Simulation summary

Task: estimate the DFT (r2SCAN) result for a complex of O in an interstitial position and N in an interstitial position (O<sub>i</sub>–N<sub>i</sub>) in diamond cubic silicon [Fd-3m] (total magnetic moment 1 μB for q = 0 and 0 μB for q = -1) (remark: one charge is never the lowest (negative U); such values missed their lab check).
Answer: emission linewidth at 0 K for hole capture by the -1 charge state 0.13 eV

Task: estimate the hybrid DFT (HSE06) result for a complex of H in an interstitial position and a Sn atom occupying a Hf lattice site (H<sub>i</sub>–Sn<sub>Hf</sub>) in monoclinic hafnia [P2<sub>1</sub>/c] (total magnetic moment 0 μB for q = -1 and 1 μB for q = -2, metastable configuration at q = -1) (remark: one charge is never the lowest (negative U); the pair isn't bound at some charges; the host also self-traps holes; such values missed their lab check).
Answer: emission linewidth at 0 K for hole capture by the -2 charge state 0.60 eV